DFT results

SrAl2S4 (I422, No. 97)
functional: GGA-PBEsol
ε(0): 9.4

La4Se3SCl4 (Pm, No. 6)
functional: GGA-PBEsol
remark: doubtful
ε(0): 18.9

HfZr2TiO8 (P-42m, No. 111), biaxially strained by -1% in the (100) plane
functional: GGA-PBEsol
ε(0): 31.1

Rb2KTlCl4 (P2/m)
functional: LDA
ε(0): 7.2